Simulation summary

hydroxylated monoclinic HfO$_2$($\bar{1}$11) with 2.3 terminal and 2.3 bridging OH/nm², reaction O-H* + SiMe3Cl → O-SiMe3* + HCl (first ligand exchange), 1.31 nm² supercell by r2SCAN+rVV10 (remark: the saddle may be that of another motion) => zero-point correction to the activation barrier (from an intermediate) -0.08 eV, zero-point correction to the transition-state energy (relative to the separated reactants) 0.00 eV